According to r2SCAN, a Si vacancy with added 4 H near the interface of HfSiO4 on Si(001) (3.1 Å into the Si from interface 1, the upper (001) face of Si against HfSiO4) (remark: one site in one model; includes a wider rearrangement of the stack; the defect moves or rebonds away from this site; not checked against measurements) has a passivation reaction energy (negative if exothermic) exchanging atoms with H2 molecules (Fermi level at mid-gap of Si) of -1.49 eV.
At the r2SCAN level, Si on As's site with added H near the interface of Al2O3 on As-terminated In0.5Ga0.5As(001) (in the In0.5Ga0.5As, 3.8 Å away from interface 1 with Al2O3, top (001) face, arsenic termination) (remark: one site in one model; not checked against measurements) shows a passivation reaction energy (negative if exothermic) exchanging atoms with H2 molecules (Fermi level at mid-gap of In0.5Ga0.5As) of -0.05 eV.
At the r2SCAN level, substitutional carbon (C_O) with additional hydrogen near the a-HfO2/a-InGaZnO4 heterointerface (a-InGaZnO4 side of interface 1, d = 6.1 Å) (remark: one site in one model; includes a wider rearrangement of the stack; an unsure charge correction; the passivant doesn't stay bonded at the defect; its depth differs with its charge; not checked against measurements) shows a passivation reaction energy (negative if exothermic) exchanging atoms with H2 molecules (Fermi level at mid-gap of amorphous InGaZnO4) of -1.52 eV.
According to HISS, P on Ge's site with added H near the interface of pseudomorphic Si0.5Ge0.5 on Si(001) (3.5 Å into the Si0.5Ge0.5 from interface 1) (remark: one site in one model; the passivant doesn't stay bonded at the defect; not checked against measurements) has a passivation reaction energy (negative if exothermic) exchanging atoms with H2 molecules (Fermi level at mid-gap of Si0.5Ge0.5) of 1.11 eV.
At the HSE06 level, Si-site B complexed with H in the vicinity of the Si(001)–Si3N4 interface (z = 0.7 Å into Si, with z = 0 at interface 1) (remark: one site in one model; includes a wider rearrangement of the stack; not checked against measurements) shows a passivation reaction energy (negative if exothermic) exchanging atoms with H2 molecules (Fermi level at mid-gap of Si) of -0.57 eV.
At the HISS level, an O dangling bond (backed by one Si) with added H near the interface of amorphous SiO2 on monolayer MoS2 (a-SiO2 side of interface 2, d = 0.7 Å) (remark: one site in one model; includes a wider rearrangement of the stack; a lower structure may be missing; the same calculation in HSE06 missed its lab check) shows a passivation reaction energy (negative if exothermic) exchanging atoms with H2 molecules (Fermi level at mid-gap of monolayer MoS2) of -2.61 eV.
At the HSE06 level, a Si dangling bond (backed by two C and one O) with added H near the interface of SiO2 on 3C-SiC(001) (0.8 Å into the 3C-SiC from interface 1) (remark: one site in one model; a lower structure may be missing; this method missed its lab check) shows a passivation reaction energy (negative if exothermic) exchanging atoms with H2 molecules (Fermi level at mid-gap of 3C-SiC) of -0.54 eV.
According to r2SCAN, O on N's site with added H near the interface of Al2O3 on Al0.25Ga0.75N(0001) (3.6 Å into the Al0.25Ga0.75N from interface 1, the Ga face, (0001), of Al0.25Ga0.75N against Al2O3) (remark: one site in one model; not checked against measurements) has a passivation reaction energy (negative if exothermic) exchanging atoms with H2 molecules (Fermi level at mid-gap of Al0.25Ga0.75N) of 1.48 eV.
According to HISS, Al on Zn's site with added H near the interface of amorphous Al2O3 on ZnO(11-20) (2.3 Å into the ZnO from interface 1) (remark: one site in one model; not checked against measurements) has a passivation reaction energy (negative if exothermic) exchanging atoms with H2 molecules (Fermi level at mid-gap of ZnO) of -0.91 eV.
At the r2SCAN level, a Ga vacancy with added 2 H near the interface of Al2SiO5 on GaN(0001) (3.5 Å into the GaN from interface 1, the Ga face, (0001), of GaN against Al2SiO5) (remark: one site in one model; the defect moves or rebonds away from this site; includes a wider rearrangement of the stack; not checked against measurements) shows a passivation reaction energy (negative if exothermic) exchanging atoms with H2 molecules (Fermi level at mid-gap of GaN) of -4.52 eV.
According to r2SCAN, a regular Ge-Ge bond site with hydrogen added near the interface between GeO2 and a (001)-oriented Ge substrate (model 2) (z = 0.0 Å into Ge, with z = 0 at interface 1) (remark: one site in one model; the passivant doesn't stay bonded at the defect; not checked against measurements) has a passivation reaction energy (negative if exothermic) exchanging atoms with H2 molecules (Fermi level at mid-gap of Ge) of -0.04 eV.
At the HISS level, a missing oxygen atom with 2 added hydrogen atoms near the interface of SiO2 with the polar faces of GaN (depth 0.7 Å in a-SiO2 from interface 1 with the Ga face (0001) of GaN) (remark: one site in one model; not checked against measurements) shows a passivation reaction energy (negative if exothermic) exchanging atoms with H2 molecules (Fermi level at mid-gap of GaN) of -1.62 eV.
At the r2SCAN level, W_Ga with an additional H near the a-SiO2/a-InGaZnO4 interface, model 2 (a-InGaZnO4 side of interface 1, d = 6.8 Å) (remark: one site in one model; includes a wider rearrangement of the stack; an unsure charge correction; not checked against measurements) shows a passivation reaction energy (negative if exothermic) exchanging atoms with H2 molecules (Fermi level at mid-gap of amorphous InGaZnO4) of -1.36 eV.
At the HSE06 level, O on N's site with added H near the interface of Al2O3 on GaN(0001) (6.2 Å deep in GaN, interface 2, N-face (000-1) GaN/Al2O3) (remark: one site in one model; the passivant doesn't stay bonded at the defect; not checked against measurements) shows a passivation reaction energy (negative if exothermic) exchanging atoms with H2 molecules (Fermi level at mid-gap of GaN) of 1.14 eV.
According to HISS, V_O with 2 added H near the a-La2O3/a-SiO2 interface (a-SiO2 side of interface 1, d = 6.0 Å) (remark: one site in one model; not checked against measurements) has a passivation reaction energy (negative if exothermic) exchanging atoms with H2 molecules (Fermi level at mid-gap of amorphous La2O3) of -1.30 eV.
At the HISS level, O-deficient site (V_O) with added H close to the a-Al2O3/a-In3GaZn2O8 interface (a-Al2O3 side of interface 1, d = 1.3 Å) (remark: one site in one model; the defect moves or rebonds away from this site; a lower state of another sort isn't counted; a lower structure may be missing; the passivant doesn't stay bonded at the defect; includes a wider rearrangement of the stack; not checked against measurements) shows a passivation reaction energy (negative if exothermic) exchanging atoms with H2 molecules (Fermi level at mid-gap of amorphous In3GaZn2O8) of -2.21 eV.
At the HISS level, an Al vacancy with added 2 H near the interface of amorphous Al2O3 on amorphous InGaZnO4 (1.8 Å into the amorphous Al2O3 from interface 1) (remark: one site in one model; not checked against measurements) shows a passivation reaction energy (negative if exothermic) exchanging atoms with H2 molecules (Fermi level at mid-gap of amorphous InGaZnO4) of -6.00 eV.
According to HISS, a regular As-As bond with 2 added H atoms near the Al2O3/As-terminated GaAs(001) interface (in the GaAs, 1.0 Å away from interface 1 with Al2O3, top (001) face, arsenic termination) (remark: one site in one model; not checked against measurements) has a passivation reaction energy (negative if exothermic) exchanging atoms with H2 molecules (Fermi level at mid-gap of GaAs) of 0.03 eV.
According to r2SCAN, substitutional carbon (C_O) with additional hydrogen near the a-HfO2/a-In3GaZn2O8 heterointerface (a-In3GaZn2O8 side of interface 1, d = 0.5 Å) (remark: one site in one model; the defect moves or rebonds away from this site; the passivant doesn't stay bonded at the defect; not checked against measurements) has a passivation reaction energy (negative if exothermic) exchanging atoms with H2 molecules (Fermi level at mid-gap of amorphous In3GaZn2O8) of -0.71 eV.
According to HSE06, an O vacancy with added H near the interface of amorphous HfO2 on amorphous SiO2 (0.8 Å into the amorphous SiO2 from interface 1) (remark: one site in one model; not checked against measurements) has a passivation reaction energy (negative if exothermic) exchanging atoms with H2 molecules (Fermi level at mid-gap of amorphous HfO2) of 0.13 eV.
At the HISS level, the oxygen vacancy with an added hydrogen atom near the interface of amorphous SiO2 deposited on β-Ga2O3(-201) (at a depth of 1.0 Å inside the β-Ga2O3, measured from interface 1) (remark: one site in one model; the passivant doesn't stay bonded at the defect; an unsure charge correction; its depth differs with its charge; not checked against measurements) shows a passivation reaction energy (negative if exothermic) exchanging atoms with H2 molecules (Fermi level at mid-gap of β-Ga2O3) of -1.27 eV.
At the HSE06 level, the C_O-H complex near the amorphous Al2O3/bixbyite In2O3(001) interface (a-Al2O3 side of interface 1, d = 0.4 Å) (remark: one site in one model; the defect moves or rebonds away from this site; the passivant doesn't stay bonded at the defect; a nearby site is lower; a lower state of another sort isn't counted; includes a wider rearrangement of the stack; an unsure charge correction; its depth differs with its charge; not checked against measurements) shows a passivation reaction energy (negative if exothermic) exchanging atoms with H2 molecules (Fermi level at mid-gap of bixbyite In2O3) of -1.77 eV.